DFT results

## the aqueous cleavage of the Si-N bond of Si(NHSiH3)F2-NHSiH3 (a cluster model of silicon nitride) by HF2⁻, 3 further explicit waters, etchant at 1 mol/L, associative path
PBE0-D3(BJ)/SMD//B3LYP-D4 results
remark: this method missed its lab check
Gibbs energy of the third transition state relative to the separated reactants (Si-O forms, 25 °C): 34.1 kJ/mol
Gibbs energy of the fourth intermediate relative to the separated reactants (adduct, 25 °C): 13.4 kJ/mol
Gibbs energy of the fourth transition state relative to the separated reactants (Si-N breaks and H transfer, 25 °C): 18.1 kJ/mol

## monoclinic HfO2 (P21/c), Al on Hf's site next to Zr on Hf's site, charge 0, spin 1/2, about C1 symmetry, nucleus: O with 3 Hf at 2.04 to 2.17 Å, 2.74 Å from the atom with the most spin
r2SCAN on HSE06 geometries results
remark: a lower, rearranged state exists
quadrupole coupling eQVzz/h of ¹⁷O: 1.13 MHz
net spin on the atom (in its Voronoi cell): 0.054 electrons

## isolated Rh atom dissolved in sp²-bonded a-BN, in the 0 charge state, mean over the most stable site of each cell
r2SCAN+rVV10 on r2SCAN geometries results
remark: not checked against measurements; the glass is a bond-switching model; the guest binds to a flaw of the glass in some cells; the glass settled further in some cells
solution energy (against bulk Rh): 1.17 eV
solution energy (against a free Rh atom): -4.62 eV

## diamond cubic Si (Fd-3m), interstitial Cl, charge 0, spin 1/2, about C2 symmetry, nucleus: Si with 1 Cl at 2.17 Å and 3 Si at 2.31 to 2.37 Å, with the most spin, mean of 2 alike
HSE06 results
remark: the cell is far too small for this state; sensitive to the k-mesh; the isotropic part lacks core polarization
isotropic ²⁹Si hyperfine coupling a: -69.9 MHz
axial ²⁹Si hyperfine coupling b (A∥ = a + 2b): -6.81 MHz

## added Ru atom in a-Y<sub>2</sub>O<sub>3</sub>, in the +1 charge state, mean over the most stable site of each cell
r2SCAN results
remark: this method missed its lab check; a learned potential made the glass
distance from Ru to its nearest atom: 2.02 Å

## ZrHfO<sub>4</sub> (Pc), nitrogen–magnesium defect pair (N<sub>O</sub>–Mg<sub>Hf</sub>), C1-symmetry defect of charge -1 at a 3-fold coordinated oxygen site, polar orthorhombic structure with alternating (001) layers of hafnium and zirconium
HSE06 at r2SCAN's lattice results
bond length N-O (at the defect): 1.482 Å

## interstitial O atom in the vicinity of the a-Hf<sub>0.5</sub>Zr<sub>0.5</sub>O<sub>2</sub>/a-SiO<sub>2</sub> interface, amorphous Hf<sub>0.5</sub>Zr<sub>0.5</sub>O<sub>2</sub> layer, 1.2 Å away from interface 1, bonded to 3 zirconium atom(s) when the charge is +1 and 3 when it is -2
HSE06 results
remark: one site in one model; a metastable level; includes a wider rearrangement of the stack; the defect moves or rebonds away from this site; this method missed its lab check
transition level above valence band of amorphous Hf0.5Zr0.5O2 (-1/-2): 1.28 eV
transition level below conduction band of amorphous Hf0.5Zr0.5O2 (-1/-2): 4.03 eV
transition level above valence band of amorphous SiO2 (-1/-2): 2.04 eV
transition level below conduction band of amorphous SiO2 (-1/-2): 5.43 eV

## wurtzite CdSe (P63mc) with Al on 2.78% of the Cd sites (4.9×10²⁰ cm⁻³), periodic array of neutral dopants, at the undoped r2SCAN+rVV10 lattice, no spin-orbit coupling
r2SCAN results
remark: the same calculation in HSE06 missed its lab check
rise of the absorption edge (undoped host with as many electrons in rigid bands): 1.240 eV
optical effective mass (undoped host with as many electrons in rigid bands): 0.333 m_e
unscreened plasma energy (undoped host with as many electrons in rigid bands): 1.42 eV

## the reaction CH3N(CH)CH2* → CH3NCH2* + CH* on Al-terminated Ni2Al3(10-11)
harmonic transition-state theory on optB88-vdW//rev-vdW-DF2 results
remark: the same calculation in rev-vdW-DF2 missed its lab check on barriers
log10 of the forward rate constant in s⁻¹ (200 °C): 4.3
log10 of the forward rate constant in s⁻¹ (300 °C): 6.0
log10 of the forward rate constant in s⁻¹ (400 °C): 7.2
log10 of the backward rate constant in s⁻¹ (300 °C, per site at unit coverages): -8.0

## InP, indium self-interstitial (In<sub>i</sub>), net spin moment: 1 μB for charge +2, 0 μB for charge +1
DD-r2SCAN results
transition level above valence band (+2/+1): 0.89 eV
transition level below conduction band (+2/+1): 0.59 eV

## gaseous Ti(MeCp)H2, name: dihydrido(methylcyclopentadienyl)titanium
ωB97M-V//ωB97X-D3(BJ) results
remark: not checked against measurements
adiabatic ionization energy (the cation is rearranged): 6.31 eV

## amorphous In-Zn oxide (In:Zn = 1:2), Zn atom (bonded to 4 O and 1 H; to 5 O without the defect; 1.91 Å from the defect) at an O vacancy holding two H (charge +2; as one H on metal and a hydroxyl; the missing O was bonded to 2 In and 2 Zn; nearest metals In at 2.1 Å, Zn at 2.1 Å, Zn at 2.4 Å, In at 2.8 Å and Zn at 3.0 Å)
HSE06 on r2SCAN geometries results
remark: such values missed their lab check; a learned potential made the glass
quadrupole coupling C_Q of ⁶⁷Zn: 9.0 MHz

## amorphous oxide of Ga and Zn in the atomic ratio 5:1, Ga atom (bonded to 4 O; 2.46 Å from the defect) at interstitial H (charge +1; as a hydroxyl; nearest metals Ga at 2.4 Å, Ga at 2.5 Å, Ga at 2.5 Å, Zn at 3.0 Å and Ga at 3.1 Å)
LAK on r2SCAN geometries results
remark: such values missed their lab check; a learned potential made the glass
quadrupole coupling C_Q of ⁷¹Ga: 13.5 MHz

## La/Ta co-substituted Pca2₁ HfO<sub>2</sub> (La on 6.25% of cation sites, Ta on 6.25% of cation sites), (001) layer, -2% biaxial strain, one quasi-random Hf<sub>28</sub>La<sub>2</sub>Ta<sub>2</sub>O<sub>64</sub> structure, lowest polarization-inversion path found with no constraint on the path, 32 formula units
r2SCAN+rVV10 results
remark: not checked against measurements
switching barrier: 33.5 meV per formula unit

## beta-Ga<sub>2</sub>O<sub>3</sub>, vacancy–calcium defect pair (V<sub>O</sub>–Ca<sub>Ga</sub>), CN(Ga site) = 4 O at 1.84 Å on average, CN(O site) = 3 Ga at 1.91 Å on average, total moment 1 μ_B in the +2 charge state and 0 μ_B in the +1 charge state, using the metastable structure of the +1 charge state
r2SCAN results
remark: one charge would lose its carrier to a band; such barriers missed their lab check, and real ones can be far lower
classical capture barrier from the configuration-coordinate curves (electron capture at charge +2): 0.73 eV

## Hf diffusion along the Σ11 symmetric tilt grain boundary of fcc Ir with boundary plane (113) and tilt axis [1-10]
RPBE results
remark: the same calculation in r2SCAN missed its lab check
migration barrier of the pair of substitutional Hf and a vacancy on Ir sites (along [1-10]): 1.96 eV
migration barrier of the pair of substitutional Hf and a vacancy on Ir sites (along [33-2]): 2.82 eV

## clean wurtzite ZnO(10-10), ordered monolayer of the phosphonic acid C6H2F5O3P (R-PO(OH)2 → RPO3H* + H*, R = pentafluorophenyl, H* on a surface anion), 2-molecule cell, 3.98 molecules/nm²
rev-vdW-DF2 results
remark: this kind of calculation missed its lab check; such changes were mostly too negative; protons moved, so the layer isn't quite the equation's product
change in work function on coating (the step in the vacuum level, with no band bending): 1.11 eV

## Hf<sub>0.5</sub>Zr<sub>0.5</sub>O<sub>2</sub> in the polar orthorhombic Pca2_1 structure with Sr replacing 3.12% of the cations and O vacancies on 1.56% (compensating) and 3.12% (uncompensated) of the O sites, stress-free, one Zr<sub>16</sub>Hf<sub>15</sub>SrO<sub>61</sub> SQS, monodomain, 1 = long axis, 3 = polarization direction with fluorite as the nonpolar reference
r2SCAN results
remark: not checked against measurements
elastic constant C11: 339 GPa
elastic constant C22: 374 GPa
elastic constant C33: 366 GPa
elastic constant C23: 125 GPa
elastic constant C13: 107 GPa
elastic constant C12: 135 GPa

## (101)-oriented alpha-cristobalite SiO<sub>2</sub> with 4.9 Q3 Si-OH surface sites per nm², band of the O-H stretch of weakly hydrogen-bonded OH bonded to Si (the higher in wavenumber of 2 such; 2 modes per cell) at the reacting site before the step O-SiMe3* + ZrCl4 → O-ZrCl3* + SiMe3Cl (earlier: SiMe3(NMe2) binds at O-H and loses NMe2 as HNMe2), 1.6 nm² surface cell
rev-vdW-DF2 results
mean length of the stretching bonds: 0.977 Å

## amorphous mixed oxide of indium, gallium and zinc in the atomic proportions 1:1:4, Zn atom (bonded to 4 O; 3.69 Å from the defect) at an O vacancy with one H 2.9 Å away (charge -1; as H on metal; the missing O was bonded to 4 Zn; the metals nearest to the vacant site are Zn at 1.1 Å, Zn at 1.6 Å, Zn at 2.2 Å, Zn at 3.2 Å and Zn at 3.3 Å)
r2SCAN results
remark: such values missed their lab check; a learned potential made the glass; metals trap two of the electrons, and in HSE06 such forms are almost never as stable as charge +1; includes a lasting rearrangement of the glass
quadrupole coupling C_Q of ⁶⁷Zn: -22.9 MHz
field-gradient asymmetry η: 0.31

## O atom in an interstitial position near the boundary between monoclinic HfO<sub>2</sub>(001) and amorphous SiO<sub>2</sub>, 2.1 Å into the monoclinic HfO2 from interface 1, bonded to 1 O at charge +2, bonded to 1 Hf + 2 Si at charge -2, Fermi level at the VBM of monoclinic HfO2, against O2 molecules
r2SCAN results
remark: one site in one model; includes a wider rearrangement of the stack; the defect moves or rebonds away from this site; not converged with the cell's size; not checked against measurements
formation energy (charge 0): 0.53 eV
formation energy (charge -2): 3.54 eV

## F at a subsurface interstitial site of Si-terminated PtSi(011), lattice parameters ordered b < a < c, 1.3 atoms nm⁻² F, minimum-energy site 2.37–4.73 Å into the slab
rev-vdW-DF2 results
largest displacement of a host atom: 0.68 Å
strain energy of the host lattice: 2.13 eV

## amorphous GeSe, one N2 molecule, at one cell's lowest site, centred 2.22 Å from the nearest atom of the undisturbed glass, closest contact N to Ge 2.95 Å
rev-vdW-DF2 on r2SCAN+rVV10 geometries results
remark: not checked against measurements; a learned potential made the glass; bonds of the glass change
solution energy (from the free gas, negative if bound): 0.55 eV

## amorphous mixed oxide of indium, gallium and zinc in the atomic proportions 10:1:1, In atom (bonded to 5 O; 3.59 Å from the defect) at an O vacancy (charge +2; the missing O was bonded to 4 In; nearest metals In at 2.1 Å, In at 2.4 Å, In at 2.4 Å, In at 2.7 Å and In at 3.6 Å)
r2SCAN results
remark: such values missed their lab check, which had only other elements; a learned potential made the glass; the sign means little, as η is near 1
quadrupole coupling C_Q of ¹¹⁵In: -121 MHz
field-gradient asymmetry η: 0.97

## wurtzite AlN (P63mc), Sc on Al's site next to interstitial N, charge 0, spin 1/2, about Cs symmetry, nucleus: N with 4 Al at 1.87 to 1.90 Å, 2.74 Å from the atom with the most spin, mean of 2 alike
DD-PBE0 on HSE06 geometries results
remark: the sign means little, as η is near 1
quadrupole coupling eQVzz/h of ¹⁴N: 0.30 MHz

## interstitial H near the interface of SiO2 on Si(001), 1.2 Å into the Si from interface 1, bonded to 2 Si at charge +1, bonded to 1 Si at charge -1
TASK results
remark: one site in one model; a metastable level in HSE06; the same calculation in HSE06 missed its lab check
transition level above valence band of Si (+1/0): 0.58 eV
transition level above valence band of Si (0/-1): 0.45 eV

## amorphous InGaZnO4 (cooled at 3 K/ps), Ga atom (neighbours O at 1.87, 1.91, 1.92 and 1.99 Å; H at 1.80 Å; nearest metal Zn at 2.84 Å; 1.8 Å from the defect) at interstitial H (charge -1; as H on metal; nearest metals Ga at 1.8 Å, In at 1.9 Å, Ga at 2.6 Å, In at 2.8 Å and Zn at 3.5 Å)
LAK ΔSCF on r2SCAN geometries results
remark: not checked against measurements; a learned potential made the glass; usually not the lowest form at this charge; includes a lasting rearrangement of the glass; without the cell's charged background, about 0.2 eV higher per unit of positive charge
core-level Ga 2p binding-energy shift (relative to its element's mean in the defect-free film): -0.16 eV

## metal-ferroelectric-metal stack of (001)-oriented P4mm PbZr<sub>0.5</sub>Ti<sub>0.5</sub>O<sub>3</sub> and Ir(001) electrodes at zero bias, 16 cation planes thick, ending in (Zr,Ti)O2 below and PbO above, ordered alloy, fcc Ir strained to fit the film, abrupt single-domain model, at the top electrode
PBEsol with a finer k-mesh on r2SCAN+rVV10 geometries results
remark: the same calculation in r2SCAN+rVV10 missed its lab check; a band edge is near the Fermi level in r2SCAN+rVV10, so carriers may spill into the film; includes any change in the interface's bonding
change in the electron barrier on polarization switching (pointing away from the electrode minus toward it): 0.07 eV

## β-Si3N4 (P63/m), Ag on Si's site, charge 0, spin 3/2, about Cs symmetry, nucleus: Si with 4 N at 1.71 to 1.74 Å, 4.13 Å from the atom with the most spin, mean of 2 alike
DD-PBE0 on HSE06 geometries results
net spin on the atom (in its Voronoi cell): 0.006 electrons

## interstitial O near the interfaces of the HfO<sub>2</sub>/SiO<sub>2</sub> stack on Si(110), 2.3 Å into the amorphous HfO2 from interface 3, the second interface of SiO2 with HfO2, bonded to 3 Hf + 1 O at charge 0, bonded to 2 Hf at charge -2
r2SCAN results
remark: one site in one model; one charge is only metastable; not converged with the cell's size; the same calculation in HSE06 missed its lab check
transition level above valence band of Si (0/-2): -0.92 eV

## amorphous In-Ga-Zn oxide (In:Ga:Zn = 1:3:6), Zn atom (neighbours O at 1.99, 2.00 and 2.03 Å; H at 1.61 Å; nearest metal Zn at 2.89 Å; 1.61 Å from the defect) at an O vacancy holding one H (charge -1; as H on metal; the missing O was bonded to 2 Ga and 2 Zn; nearest metals Zn at 1.8 Å, Zn at 2.2 Å, Ga at 2.7 Å, Ga at 3.1 Å and Ga at 3.4 Å)
LAK ΔSCF on r2SCAN geometries results
remark: not checked against measurements; a learned potential made the glass; it may ionize in a larger cell; metals trap two of the electrons, and in HSE06 such forms are almost never as stable as charge +1; without the cell's charged background, about 0.2 eV higher per unit of positive charge
core-level Zn 2p binding-energy shift (relative to its element's mean in the defect-free film): 0.31 eV

## perovskite SrTiO3 with 1 Bi for Sr and 1 Sc for Ti in 8 formula units, one quasi-random cell, stress-free, space group R3, pseudocubic axes a ≤ b ≤ c, single domain at 0 K and fixed strain
PBEsol results
remark: the same calculation in r2SCAN+rVV10 missed its lab check; the cell is polar, so this may be a frozen ferroelectric's response; omits the quantum motion that keeps real SrTiO3 non-polar
lowest principal static permittivity: 44.5
middle principal static permittivity: 75.9
highest principal static permittivity: 75.9